Calculated properties

Compound; Case; Theory; Remark; Shortest nonbonded distance from adsorbate Hf to surface H [Å]; Largest change in Hf-C bond length on adsorption [Å]; Largest change in C-C bond length on adsorption [Å]
Hf(MeCp)2Me(OMe) adsorbed on amorphous SiO2 with 4.1 Si-CH3 per nm²; coverage 0.69 per nm², intact; r²SCAN+rVV10; one small patch, and a learned potential made the glass; 3.53; -0.054; 0.013